{"compound": "Fr2NaPuAt6", "space_group": "Fm-3m", "method": "r²SCAN+rVV10", "field gradient Vzz (Fr) [×10²¹ V/m²]": -0.52, "field gradient's asymmetry (Fr)": 0.00, "field gradient Vzz (Na) [×10²¹ V/m²]": 0.00, "field gradient Vzz (At) [×10²¹ V/m²]": 25.1, "field gradient's asymmetry (At)": 0.19}